Computed values

Within r2SCAN, LaMnNP [P4/nmm, No. 129] (collinear AFM, moments changing sign from one (001) plane to the next) is found to have a net magnetic moment μ of 0.00 μB per atom. Within PET-OMat-S (machine-learned potential), La4CuIn3 [P4/mmm, No. 123] is found to have a lowest zone-center optical phonon frequency (negative if imaginary) of 37.10 cm^-1.